DFT results

According to r2SCAN meta-GGA, Sc6Co2Si (space group Immm) has a worst-axis resistivity scaling figure of merit ρ0 × λ of 83.0 ×10⁻¹⁶ Ω m².

According to r2SCAN meta-GGA, Am2GeMoO8 (space group No. 82) has a mean Bader charge on americium atoms of 2.22 e, a mean Bader charge on germanium atoms of 2.44 e, a mean Bader charge on molybdenum atoms of 2.77 e and a mean Bader charge on oxygen atoms of -1.21 e.

According to r2SCAN meta-GGA, C2Hf4PS (space group No. 187) has an elastic stiffness constant C11 of 343 GPa, an elastic stiffness constant C12 of 90.4 GPa, an elastic stiffness constant C13 of 111 GPa, an elastic stiffness constant C33 of 370 GPa and an elastic stiffness constant C44 of 157 GPa.

At the r2SCAN meta-GGA level, CaMg5 (space group No. 191) (remark: metallic, and in good metals electrons carry most of the heat) shows a bulk-to-shear modulus ratio of 1.38, a vl of 6.23 km/s, a vt of 3.79 km/s, an average elastic wave velocity vm of 4.19 km/s, a Debye characteristic temperature of 418 K and a κ_min of 0.86 W/m-K.

According to r2SCAN meta-GGA, Fe3Sc2Si4 (space group No. 14) has a maximum local spin magnetic moment μ_spin within a sphere of 1.63 μB.

According to r2SCAN meta-GGA, AuInZr2 (space group No. 139) has an unscreened Drude plasma energy of 4.35 eV, an energy of the lowest-lying plasmon of 13.25 eV, a total solar absorptance of an opaque surface of 43 %, a daylight transmission at 10 nm thickness of 36 % and an average interband dielectric loss factor ε″ over the 800–2500 nm band of 33.

According to r2SCAN meta-GGA, SrAlSi (space group P-6m2) has a worst-axis resistivity scaling figure of merit ρ0 × λ of 28.7 ×10⁻¹⁶ Ω m².

According to r2SCAN meta-GGA, BaCaAgZn (space group F-43m) has a mean atomic volume of 29.6 Å³/atom.

At the r2SCAN meta-GGA level, Sr2PtGeN (space group P21/m) shows an interband contribution to ε2 at 0.5 eV of 42, an interband contribution to ε2 at 0.75 eV of 21, an interband contribution to ε2 at 1 eV of 13, an interband contribution to ε2 at 1.25 eV of 6.3, an interband contribution to ε2 at 1.5 eV of 3.1 and an interband contribution to ε2 at 2 eV of 1.6.

At the r2SCAN+rVV10 level, Ag2AuRbS2 (space group No. 12) shows a K0 of 19 GPa.

At the r2SCAN meta-GGA level, In2Pt2Sr (space group No. 12) shows a real part of the dielectric function at 633 nm of -9.2 and an ε″(633 nm) of 15.

At the r2SCAN+U level, AlNbVO6 (space group P42nm) shows a DOS effective mass md* of the conduction band of 15 m_0, an effective DOS Nc (T = 300 K) of 1.5e+21 cm^-3, an energy separation to the next conduction band of the same spin of 0.06 eV, a valence-band hole effective mass of 6.3 m_0, a hole density-of-states effective mass of 11 m_0 and an effective density of states in the valence band at 300 K of 9.2e+20 cm^-3.

At the r2SCAN+U+rVV10 level, O7V3 (space group No. 59) shows a K0 of 74 GPa.

At the r2SCAN meta-GGA level, AgO2Pd (space group No. 98) shows a mean atomic volume of 13.5 Å³/atom.

At the HSE06 hybrid DFT level, Cd4MgTe5 (space group No. 119) shows a theoretical VBM–CBM gap of 1.85 eV.

At the r2SCAN meta-GGA level, EuCrH5 (space group Pnma) shows a mean atomic volume of 9.3 Å³/atom.